First-principles data

Al (space group No. 191) / PW91 / electronic DOS g(E_F) 0.449 states/eV per atom
Ni₂AlAs (space group No. 31) / DFT-LDA (remark: doubtful) / electronic DOS g(E_F) 0.302 states/eV per atom
SiGe (space group No. 225), lattice fixed to that of SiSn / revPBE / electronic DOS g(E_F) 0.589 states/eV per atom
WVSe₄ (space group No. 65) / DFT-LDA / electronic DOS g(E_F) 0.948 states/eV per atom / spin polarization near the Fermi level 15.76 % / maximum atom-resolved spin moment 0.297 μ_B
osbornite (TiN), [001] axis strained uniaxially by +2% / DFT (PBEsol) / electronic DOS g(E_F) 0.415 states/eV per atom / average Fermi velocity 7.212 10⁵ m/s / total energy per atom referenced to zero strain 6.767 meV atom⁻¹ / axial stress under uniaxial loading (tensile positive) 11.12 GPa
Mg₃Al₄ (space group No. 12), under biaxial strain of +2% in the (001) plane, other dimensions fixed / DFT (PBE) / electronic DOS g(E_F) 0.372 states/eV per atom
ZnSiPAs (space group No. 160) / DFT (PBE) / electronic DOS g(E_F) 0.275 states/eV per atom / average Fermi velocity 4.448 10⁵ m/s
Ba₂HgFeS₄ (space group No. 123) / DFT (PBE) / electronic DOS g(E_F) 0.313 states/eV per atom / spin polarization near the Fermi level -75.60 % / maximum atom-resolved spin moment 2.856 μ_B
RhCo (space group No. 187), under biaxial strain of +1.5% in the (11-20) plane, other dimensions fixed / rVV10 / electronic DOS g(E_F) 1.100 states/eV per atom / average Fermi velocity 3.575 10⁵ m/s / spin polarization near the Fermi level -35.01 % / maximum atom-resolved spin moment 1.957 μ_B / total energy per atom referenced to zero strain 8.212 meV atom⁻¹ / mean in-plane stress σ_∥ (positive = tensile) 6.915 GPa
ZnSnO₃ (space group No. 8) / DFT (PBE) / electronic DOS g(E_F) 0.035 states/eV per atom
Cs₂HgBiF₆ (space group No. 225), at p = 3 GPa / LAK / electronic DOS g(E_F) 0.366 states/eV per atom
Ti₄In₂BO (space group No. 164) / DFT (PBE) / electronic DOS g(E_F) 0.580 states/eV per atom
NiCuAl (space group No. 156), +3.6% biaxial strain parallel to (10-10) / DFT (PBE) / electronic DOS g(E_F) 0.532 states/eV per atom / average Fermi velocity 4.974 10⁵ m/s / mean in-plane stress σ_∥ (positive = tensile) 6.839 GPa
AlGaSe₂Te (space group No. 160) / PBE+D3(BJ) / electronic DOS g(E_F) 0.266 states/eV per atom
NbMo (space group No. 65) / RPBE / electronic DOS g(E_F) 0.627 states/eV per atom / average Fermi velocity 7.660 10⁵ m/s
Au₂BrI (space group No. 38), -1% biaxial strain parallel to (010) / PBE+D3 / electronic DOS g(E_F) 0.085 states/eV per atom
ZrTiSe₄, 2D form / GFN1-xTB (tight binding) / electronic DOS g(E_F) 0.426 states/eV per atom
Pd₂BiAs (space group No. 187), lattice fixed to that of Pd₂BiSb / LAK / electronic DOS g(E_F) 0.515 states/eV per atom / average Fermi velocity 7.418 10⁵ m/s
Ag₂Sb₂S₃Te₃ (space group No. 8), lattice fixed to that of Ag₂P₂S₃Te₃ / DFT (PBEsol) / electronic DOS g(E_F) 0.444 states/eV per atom
PtSeTe (space group No. 156), at p = 3 GPa / PBE+D3(BJ) / electronic DOS g(E_F) 0.357 states/eV per atom
CoPd₂Fe (space group No. 123) / DFT-LDA / electronic DOS g(E_F) 1.005 states/eV per atom / average Fermi velocity 2.947 10⁵ m/s / spin polarization near the Fermi level -68.73 % / maximum atom-resolved spin moment 2.954 μ_B
MoSiC2 (space group P63mc), at 6 GPa / r2SCAN meta-GGA / electronic DOS g(E_F) 0.299 states/eV per atom
VSSe (space group No. 156) / PBE+D3(BJ) (remark: doubtful) / electronic DOS g(E_F) 0.679 states/eV per atom / maximum atom-resolved spin moment 0.395 μ_B
Pd3PtGe2Si2 (space group Pm) / RPBE / electronic DOS g(E_F) 0.234 states/eV per atom
IrMoO4 (space group Cmmm), at 20 GPa / DFT (PBE) (remark: not the ground state) / electronic DOS g(E_F) 0.344 states/eV per atom / spin polarization near the Fermi level 23.13 % / maximum atom-resolved spin moment 0.531 μ_B
TaVC2 (space group P-6m2), at 3 GPa / r2SCAN+rVV10 / electronic DOS g(E_F) 0.428 states/eV per atom / average Fermi velocity 4.047 10⁵ m/s
ScFe4AlN2 (space group P-6m2), on the lattice of ScTi4AlN2 / DFT (PBEsol) / electronic DOS g(E_F) 1.026 states/eV per atom / spin polarization near the Fermi level -48.34 % / maximum atom-resolved spin moment 1.997 μ_B
InGaSe₂Te (space group No. 160) / DFT-LDA / electronic DOS g(E_F) 0.291 states/eV per atom
MnCoNi₆ (space group No. 123), +1.6% biaxial strain parallel to (001) / LAK / electronic DOS g(E_F) 0.731 states/eV per atom / spin polarization near the Fermi level -66.45 % / maximum atom-resolved spin moment 3.672 μ_B
MoSi2 (space group P6/mmm) / LDA (VWN)+SOC / electronic DOS g(E_F) 0.502 states/eV per atom
Si5Ge2CSn2 (space group Imm2), at 1.5 GPa / DFT (PBE) / electronic DOS g(E_F) 0.123 states/eV per atom
NiZnSn₂ (space group No. 164), -3% biaxial strain parallel to (0001) / r2SCAN meta-GGA / electronic DOS g(E_F) 0.380 states/eV per atom / average Fermi velocity 9.052 10⁵ m/s / mean in-plane stress σ_∥ (positive = tensile) -5.694 GPa